First-principles data

Pt2B [P6_3/mmc] by hybrid DFT (HSE06) (remark: doubtful: it includes the strain energy of another functional's geometry) → heat of formation -0.3 eV/atom
Ag2AlGaO4 [P-6m2], 2 + 2 superlattice by OFR2 → heat of formation -1.7 eV/atom
TaMoV2C2 [Pm] by DFT (PBEsol) → heat of formation -0.5 eV/atom
LaAg2AlPb [I4mm], 1 + 1 superlattice by MS-PBEl (remark: doubtful: it includes the strain energy of another functional's geometry) → heat of formation -0.4 eV/atom
Zr4Ni [I4/m] by DFT (PBEsol) → heat of formation -0.1 eV/atom
Cd4SeTe3 [P3m1] by DFT (PBEsol) → heat of formation -0.4 eV/atom
CeAgOS [P4/nmm] by MACE-MPA-0 (machine-learned potential) → heat of formation -2.0 eV/atom
AlGaTe2 [P4/mmm], 3 + 3 superlattice by DFT (PBEsol) → heat of formation -0.2 eV/atom
Ti4Ag [I4/mmm] by DFT (r2SCAN) → heat of formation 0.0 eV/atom
Ti2CrWMn2 [P4mm], 1 + 1 superlattice by DFT (PBEsol) → heat of formation -0.2 eV/atom
SnSiO4 [Cmmm] by WC → heat of formation -2.1 eV/atom
L10 TaIr by DFT (r2SCAN) → heat of formation -0.6 eV/atom